Calculations on SrPuI6 in C2/c with r²SCAN+rVV10 yield a mean Bader effective charge Q_B of Sr of 1.53 e, a mean Bader effective charge Q_B of Pu of 1.84 e and a mean Bader effective charge Q_B of I of -0.56 e.

Calculations on ScMnPt6 in P4/mmm with r²SCAN yield a mean Bader effective charge Q_B of Sc of 1.72 e, a mean Bader effective charge Q_B of Mn of 1.12 e and a mean Bader effective charge Q_B of Pt of -0.47 e.

With r²SCAN, we obtain for Y6PtAs2Se3 in C2/m a mean Bader effective charge Q_B of Y of 1.79 e, a mean Bader effective charge Q_B of Pt of -2.30 e, a mean Bader effective charge Q_B of As of -1.93 e and a mean Bader effective charge Q_B of Se of -1.52 e.

With r²SCAN, we obtain for Ba2MnN3 in Cmce a mean Bader effective charge Q_B of Ba of 1.41 e, a mean Bader effective charge Q_B of Mn of 1.52 e and a mean Bader effective charge Q_B of N of -1.44 e.

Calculations on BiIn3Te2 in I4/mmm with r²SCAN+rVV10 yield a mean Bader effective charge Q_B of Bi of -0.34 e, a mean Bader effective charge Q_B of In of 0.58 e and a mean Bader effective charge Q_B of Te of -0.70 e.

With r²SCAN, we obtain for Sr2Au6SiAs in Pmmn a mean Bader effective charge Q_B of Sr of 1.50 e, a mean Bader effective charge Q_B of Au of -0.66 e, a mean Bader effective charge Q_B of Si of 1.07 e and a mean Bader effective charge Q_B of As of -0.11 e.

Calculations on Zr5Si2Se2 in Cmce with r²SCAN yield a mean Bader effective charge Q_B of Zr of 1.28 e, a mean Bader effective charge Q_B of Si of -1.73 e and a mean Bader effective charge Q_B of Se of -1.48 e.

Calculations on Sc2ReB6 in Pbam with r²SCAN yield a mean Bader effective charge Q_B of Sc of 1.65 e, a mean Bader effective charge Q_B of Re of 0.23 e and a mean Bader effective charge Q_B of B of -0.59 e.

Calculations on RbK2GdV2O8 in P-3m1 with r²SCAN yield a mean Bader effective charge Q_B of Rb of 0.89 e, a mean Bader effective charge Q_B of K of 0.86 e, a mean Bader effective charge Q_B of Gd of 2.21 e, a mean Bader effective charge Q_B of V of 2.24 e and a mean Bader effective charge Q_B of O of -1.16 e.

Calculations on Li3AlMo2O6(AsO4)2 in P-1 with r²SCAN yield a mean Bader effective charge Q_B of Li of 0.92 e, a mean Bader effective charge Q_B of Al of 2.61 e, a mean Bader effective charge Q_B of Mo of 2.83 e, a mean Bader effective charge Q_B of As of 2.85 e and a mean Bader effective charge Q_B of O of -1.20 e.

With r²SCAN, we obtain for CoRh9Pt2 in P4/mmm a mean Bader effective charge Q_B of Co of 0.51 e, a mean Bader effective charge Q_B of Rh of 0.01 e and a mean Bader effective charge Q_B of Pt of -0.31 e.

With r²SCAN, we obtain for Ba3Pd7In2 in R-3m a mean Bader effective charge Q_B of Ba of 1.20 e, a mean Bader effective charge Q_B of Pd of -0.63 e and a mean Bader effective charge Q_B of In of 0.39 e.

With r²SCAN+rVV10, we obtain for AsS2 in C2 a mean Bader effective charge Q_B of As of 0.88 e and a mean Bader effective charge Q_B of S of -0.44 e.

With r²SCAN+rVV10, we obtain for Cs2Au2UTe4 in C2/m a mean Bader effective charge Q_B of Cs of 0.78 e, a mean Bader effective charge Q_B of Au of -0.47 e, a mean Bader effective charge Q_B of U of 1.77 e and a mean Bader effective charge Q_B of Te of -0.60 e.

With r²SCAN, we obtain for SrCu3Ge in P4/nmm a mean Bader effective charge Q_B of Sr of 1.37 e, a mean Bader effective charge Q_B of Cu of -0.26 e and a mean Bader effective charge Q_B of Ge of -0.58 e.

Calculations on SrMo2Ge2C in P4/mmm with r²SCAN yield a mean Bader effective charge Q_B of Sr of 1.38 e, a mean Bader effective charge Q_B of Mo of 0.75 e, a mean Bader effective charge Q_B of Ge of -0.70 e and a mean Bader effective charge Q_B of C of -1.46 e.

With r²SCAN, we obtain for LaAg4 in I4/mmm a mean Bader effective charge Q_B of La of 1.57 e and a mean Bader effective charge Q_B of Ag of -0.39 e.

Calculations on MgZn4Co6O16 in Cm with r²SCAN+U yield a mean Bader effective charge Q_B of Mg of 1.76 e, a mean Bader effective charge Q_B of Zn of 1.35 e, a mean Bader effective charge Q_B of Co of 1.61 e and a mean Bader effective charge Q_B of O of -1.05 e.

Calculations on BaPd2Ge in R-3m with r²SCAN yield a mean Bader effective charge Q_B of Ba of 1.28 e, a mean Bader effective charge Q_B of Pd of -0.60 e and a mean Bader effective charge Q_B of Ge of -0.08 e.

With r²SCAN, we obtain for Sr2ZnTe2F2 in P-4m2 a mean Bader effective charge Q_B of Sr of 1.62 e, a mean Bader effective charge Q_B of Zn of 0.59 e, a mean Bader effective charge Q_B of Te of -1.04 e and a mean Bader effective charge Q_B of F of -0.88 e.

Calculations on Sc5Ge2Bi in I4/mcm with r²SCAN yield a mean Bader effective charge Q_B of Sc of 1.32 e, a mean Bader effective charge Q_B of Ge of -2.11 e and a mean Bader effective charge Q_B of Bi of -2.08 e.

Calculations on La4RuSe2S in P2/m with r²SCAN+rVV10 yield a mean Bader effective charge Q_B of La of 1.52 e, a mean Bader effective charge Q_B of Ru of -1.85 e, a mean Bader effective charge Q_B of Se of -1.38 e and a mean Bader effective charge Q_B of S of -1.48 e.

Calculations on MgCoTeO6 in P-31c with r²SCAN+U yield a mean Bader effective charge Q_B of Mg of 1.79 e, a mean Bader effective charge Q_B of Co of 1.71 e, a mean Bader effective charge Q_B of Te of 3.44 e and a mean Bader effective charge Q_B of O of -1.16 e.

Calculations on Cs2PbBr3Cl in Immm with r²SCAN+rVV10 yield a mean Bader effective charge Q_B of Cs of 0.87 e, a mean Bader effective charge Q_B of Pb of 1.22 e, a mean Bader effective charge Q_B of Br of -0.74 e and a mean Bader effective charge Q_B of Cl of -0.74 e.